{"formula": "Cu", "sg": "Fm-3m", "case": "H adatom on the (111) surface, unreconstructed vicinal (557), A-type steps, 12.4 Å terraces, one H per 7.6 Å of step, H in an hcp site at the step, bound to 2 edge and 1 terrace Cu atoms", "xc": "RPBE on rescaled PBEsol geometries", "remark": "not checked against measurements", "energy relative to the most stable terrace site [eV]": -0.06}
{"formula": "Ag", "sg": "Fm-3m", "case": "adsorbed atomic Cl on the (111) surface, unreconstructed, with the A step (close-packed, with a square microfacet), on the vicinal (557) surface with terraces 14.1 Å wide, one Cl per 8.6 Å of step, with Cl at the step, in an hcp hollow, bonded to 2 Ag of the step's edge and 1 Ag of the terrace", "xc": "RPBE on rescaled PBEsol geometries", "remark": "not checked against measurements", "energy relative to the most stable terrace site [eV]": -0.15}